compound, system, theory, remark, result
amorphous In-Zn oxide (In:Zn = 2:1), "O atom (neighbours In at 2.07 Å (which has 5 O), In at 2.10 Å (5 O), In at 2.13 Å (5 O); 2.63 Å from the defect) at an O vacancy (charge 0; the missing O was bonded to 3 In and 1 Zn; nearest metals In at 1.6 Å, In at 2.1 Å, In at 2.4 Å, Zn at 2.7 Å and In at 3.7 Å), 1 eV broadening, energy scale calibrated to ZnO's measured peak", r2SCAN with a full core hole, such values missed their lab check; a learned potential made the glass; it may ionize in a larger cell, "onset energy of the oxygen K-edge NEXAFS spectrum at the 0.25 Mb level 531.28 eV; O K-edge XAS centroid (528–548 eV) 538.27 eV; position of the 1st of 3 absorption peaks at the O K edge 532.8 eV; O K-edge NEXAFS peak energy (2nd peak out of 3) 536.9 eV; E_peak (O K-edge absorption, peak 3 of 3) 547.0 eV"
amorphous Ga-Zn-O with Ga:Zn = 2:1, "O atom (neighbours Ga at 1.81 Å (which has 4 O), Zn at 1.90 Å (4 O), Zn at 1.90 Å (4 O); 3.13 Å from the defect) at an O vacancy (charge +2; the missing O was bonded to 2 Ga and 2 Zn; nearest metals Ga at 2.1 Å, Zn at 2.2 Å, Ga at 2.4 Å, Ga at 3.5 Å and Zn at 3.5 Å), broadening of 1 eV, energy axis shifted so the ZnO peak matches experiment", LAK with a full core hole on r2SCAN geometries, such values missed their lab check; a learned potential made the glass; includes a lasting rearrangement of the glass, onset energy of the oxygen K-edge NEXAFS spectrum at the 0.25 Mb level 532.10 eV; O K-edge XAS centroid (528–548 eV) 538.60 eV; E_peak of the O K-edge absorption (single peak) 537.5 eV
amorphous In-Ga-O with In:Ga = 1:2, "O atom (neighbours Ga at 1.95 Å (which has 5 O), In at 2.10 Å (6 O), In at 2.11 Å (6 O); 3.62 Å from the defect) at an O vacancy (charge 0; the missing O was bonded to 2 In and 1 Ga; nearest metals Ga at 1.6 Å, In at 1.9 Å, In at 2.4 Å, Ga at 3.0 Å and Ga at 3.4 Å), broadening of 1 eV, energy axis shifted so the ZnO peak matches experiment", r2SCAN with a full core hole, such values missed their lab check; a learned potential made the glass, "onset energy of the oxygen K-edge NEXAFS spectrum at the 0.25 Mb level 531.47 eV; O K-edge XAS centroid (528–548 eV) 538.34 eV; position of the 1st of 4 absorption peaks at the O K edge 533.3 eV; O K-edge NEXAFS peak energy (2nd peak out of 4) 537.8 eV; E_peak (O K-edge absorption, peak 3 of 4) 540.3 eV; O K-edge XANES peak energy (peak 4 of 4) 545.1 eV"
amorphous In-Ga-Zn oxide (In:Ga:Zn = 2:2:1), "O atom (of a hydroxyl; neighbours Ga at 1.93 Å (which has 4 O), Zn at 2.05 Å (4 O), In at 2.24 Å (6 O); H at 0.980 Å; 0.98 Å from the defect) at interstitial H (charge +1; as a hydroxyl; nearest metals Ga at 2.4 Å, Zn at 2.6 Å, In at 2.7 Å, Ga at 2.8 Å and In at 2.9 Å), 1 eV broadening, energy scale calibrated to ZnO's measured peak", LAK with a full core hole on r2SCAN geometries, such values missed their lab check; a learned potential made the glass, onset energy of the oxygen K-edge NEXAFS spectrum at the 0.25 Mb level 534.56 eV; O K-edge XAS centroid (528–548 eV) 539.53 eV; E_peak of the O K-edge absorption (single peak) 538.1 eV
"amorphous mixed oxide of indium, gallium and zinc in the atomic proportions 1:3:6", "O atom (of a hydroxyl; neighbours Zn at 1.97 Å (which has 4 O), Zn at 2.07 Å (4 O), In at 2.34 Å (6 O); H at 0.993 Å; 0.99 Å from the defect) at interstitial H (charge +1; as a hydroxyl; nearest metals Zn at 2.3 Å, Zn at 2.4 Å, Zn at 2.5 Å, Zn at 2.6 Å and In at 2.8 Å), broadening of 1 eV, energy axis shifted so the ZnO peak matches experiment", r2SCAN with a full core hole, such values missed their lab check; a learned potential made the glass; includes a lasting rearrangement of the glass, "onset energy of the oxygen K-edge NEXAFS spectrum at the 0.25 Mb level 533.60 eV; O K-edge XAS centroid (528–548 eV) 539.50 eV; position of the 1st of 3 absorption peaks at the O K edge 538.9 eV; O K-edge NEXAFS peak energy (2nd peak out of 3) 544.2 eV; E_peak (O K-edge absorption, peak 3 of 3) 546.9 eV"
amorphous In-Zn-O with In:Zn = 5:1, "random O atom, pristine", LAK with a full core hole on r2SCAN geometries, such values missed their lab check; a learned potential made the glass, "photon energy at which the O K-edge absorption cross-section rises to 0.25 Mb (mean of 56 sites, 1 eV broadening, calibrated on the experimental ZnO peak) 531.43 eV; O K-edge onset (σ = 0.25 Mb, 1 eV broadening, calibrated to expt. ZnO peak, min. of 56 sites) 530.73 eV; max E_onset of the O K edge (56 sites, σ_abs = 0.25 Mb, broadening 1 eV, aligned to exp. ZnO peak) 532.03 eV; standard deviation (1σ) of the O K-edge absorption onset over 56 sites 0.30 eV; O K-edge absorption onset averaged over the 3 sites bonded to 2 In and 2 Zn (0.25 Mb threshold, 1 eV broadening, calibrated to the measured ZnO peak) 531.57 eV; arithmetic mean of the oxygen K-edge onsets of the 17 sites whose bonding environment is 3 In (defined at 0.25 Mb, 1 eV spectral broadening, energy axis calibrated with the measured ZnO peak) 531.17 eV"
"amorphous mixed oxide of indium, gallium and zinc in the atomic proportions 4:1:1", "O atom (neighbours Ga at 1.79 Å (which has 4 O), In at 2.05 Å (5 O), In at 2.22 Å (6 O)), quenched sample no. 5, free of defects, convolved with a 1 eV broadening function, energies calibrated on the observed peak of ZnO", r2SCAN with half a core hole, such values missed their lab check; a learned potential made the glass, "onset energy of the oxygen K-edge NEXAFS spectrum at the 0.25 Mb level 531.94 eV; O K-edge XAS centroid (528–548 eV) 538.98 eV; position of the 1st of 3 absorption peaks at the O K edge 534.0 eV; O K-edge NEXAFS peak energy (2nd peak out of 3) 536.7 eV; E_peak (O K-edge absorption, peak 3 of 3) 545.1 eV"
amorphous In-Ga-O with In:Ga = 1:5, "O atom (neighbours Ga at 1.75 Å (which has 4 O), Ga at 1.76 Å (4 O); 1.56 Å from the defect) at an O vacancy (charge +2; the missing O was bonded to 2 Ga; nearest metals Ga at 2.7 Å, Ga at 2.7 Å, Ga at 2.9 Å, Ga at 2.9 Å and Ga at 3.4 Å), broadening of 1 eV, energy axis shifted so the ZnO peak matches experiment", r2SCAN with half a core hole, such values missed their lab check; a learned potential made the glass; includes a lasting rearrangement of the glass, "onset energy of the oxygen K-edge NEXAFS spectrum at the 0.25 Mb level 531.81 eV; O K-edge XAS centroid (528–548 eV) 539.11 eV; position of the 1st of 4 absorption peaks at the O K edge 534.1 eV; O K-edge NEXAFS peak energy (2nd peak out of 4) 536.8 eV; E_peak (O K-edge absorption, peak 3 of 4) 544.4 eV; O K-edge XANES peak energy (peak 4 of 4) 547.0 eV"
amorphous In-Zn-O with In:Zn = 1:1, "O atom (neighbours In at 2.06 Å (which has 5 O), In at 2.08 Å (5 O), In at 2.36 Å (6 O), In at 2.51 Å (6 O)), quenched sample no. 5, free of defects, convolved with a 1 eV broadening function, energies calibrated on the observed peak of ZnO", r2SCAN with half a core hole, such values missed their lab check; a learned potential made the glass, "onset energy of the oxygen K-edge NEXAFS spectrum at the 0.25 Mb level 531.12 eV; O K-edge XAS centroid (528–548 eV) 538.14 eV; position of the 1st of 3 absorption peaks at the O K edge 533.1 eV; O K-edge NEXAFS peak energy (2nd peak out of 3) 536.5 eV; E_peak (O K-edge absorption, peak 3 of 3) 540.2 eV"
amorphous In-Ga-Zn oxide (In:Ga:Zn = 2:1:1), "O atom (neighbours In at 2.00 Å (which has 5 O), In at 2.05 Å (5 O), In at 2.11 Å (6 O)), defect-free, quenched sample 5, 1 eV broadening, energy scale calibrated to ZnO's measured peak", r2SCAN with half a core hole, such values missed their lab check; a learned potential made the glass, onset energy of the oxygen K-edge NEXAFS spectrum at the 0.25 Mb level 531.48 eV; O K-edge XAS centroid (528–548 eV) 538.63 eV; position of the 1st of 2 absorption peaks at the O K edge 533.8 eV; O K-edge NEXAFS peak energy (2nd peak out of 2) 538.5 eV
"amorphous mixed oxide of indium, gallium and zinc in the atomic proportions 2:1:3", "O atom (neighbours Ga at 1.87 Å (which has 4 O), Ga at 1.92 Å (4 O), Zn at 2.00 Å (4 O); 1.8 Å from the defect) at an O vacancy (charge +2; the missing O was bonded to 1 In, 1 Ga and 2 Zn; nearest metals Zn at 2.2 Å, Ga at 2.3 Å, Zn at 2.4 Å, In at 2.6 Å and Zn at 3.4 Å), broadening of 1 eV, energy axis shifted so the ZnO peak matches experiment", r2SCAN with half a core hole, such values missed their lab check; a learned potential made the glass, onset energy of the oxygen K-edge NEXAFS spectrum at the 0.25 Mb level 532.36 eV; O K-edge XAS centroid (528–548 eV) 538.80 eV; E_peak of the O K-edge absorption (single peak) 535.8 eV
amorphous In-Ga-Zn oxide (In:Ga:Zn = 1:3:2), "O atom (of a hydroxyl; neighbours Ga at 1.91 Å (which has 4 O), Ga at 1.94 Å (5 O); H at 0.997 Å; 1.0 Å from the defect) at interstitial H (charge +1; as a hydroxyl; nearest metals Ga at 2.4 Å, Ga at 2.5 Å, Ga at 2.5 Å, Zn at 2.6 Å and In at 3.1 Å), 1 eV broadening, energy scale calibrated to ZnO's measured peak", LAK with a full core hole on r2SCAN geometries, such values missed their lab check; a learned potential made the glass, onset energy of the oxygen K-edge NEXAFS spectrum at the 0.25 Mb level 534.32 eV; O K-edge XAS centroid (528–548 eV) 539.86 eV; E_peak of the O K-edge absorption (single peak) 539.6 eV
"amorphous mixed oxide of indium, gallium and zinc in the atomic proportions 3:2:1", "O atom (neighbours In at 2.03 Å (which has 7 O), In at 2.07 Å (6 O), In at 2.07 Å (6 O)), quenched sample no. 4, free of defects, convolved with a 1 eV broadening function, energies calibrated on the observed peak of ZnO", r2SCAN with half a core hole, such values missed their lab check; a learned potential made the glass, "onset energy of the oxygen K-edge NEXAFS spectrum at the 0.25 Mb level 531.26 eV; O K-edge XAS centroid (528–548 eV) 538.65 eV; position of the 1st of 3 absorption peaks at the O K edge 532.9 eV; O K-edge NEXAFS peak energy (2nd peak out of 3) 539.3 eV; E_peak (O K-edge absorption, peak 3 of 3) 544.3 eV"
"amorphous mixed oxide of indium, gallium and zinc in the atomic proportions 1:4:1", "mean spectrum of 8 random O atoms, quenched sample no. 3, free of defects, convolved with a 1 eV broadening function, energies calibrated on the observed peak of ZnO", r2SCAN with a full core hole, such values missed their lab check; a learned potential made the glass, onset energy of the oxygen K-edge NEXAFS spectrum at the 0.25 Mb level 532.32 eV; O K-edge XAS centroid (528–548 eV) 538.77 eV; position of the 1st of 2 absorption peaks at the O K edge 535.4 eV; O K-edge NEXAFS peak energy (2nd peak out of 2) 538.5 eV
amorphous In-Ga-O with In:Ga = 3:1, "O atom (neighbours Ga at 1.86 Å (which has 5 O), Ga at 1.92 Å (5 O), In at 2.24 Å (5 O)), quenched sample no. 6, free of defects, convolved with a 1 eV broadening function, energies calibrated on the observed peak of ZnO", LAK with a full core hole on r2SCAN geometries, such values missed their lab check; a learned potential made the glass, "onset energy of the oxygen K-edge NEXAFS spectrum at the 0.25 Mb level 532.20 eV; O K-edge XAS centroid (528–548 eV) 538.89 eV; position of the 1st of 3 absorption peaks at the O K edge 534.7 eV; O K-edge NEXAFS peak energy (2nd peak out of 3) 538.8 eV; E_peak (O K-edge absorption, peak 3 of 3) 542.8 eV"
amorphous In-Ga oxide (In:Ga = 2:1), "mean spectrum of 8 random O atoms, defect-free, quenched sample 8, 1 eV broadening, energy scale calibrated to ZnO's measured peak", LAK with a full core hole on r2SCAN geometries, such values missed their lab check; a learned potential made the glass, onset energy of the oxygen K-edge NEXAFS spectrum at the 0.25 Mb level 532.06 eV; O K-edge XAS centroid (528–548 eV) 538.40 eV; E_peak of the O K-edge absorption (single peak) 534.2 eV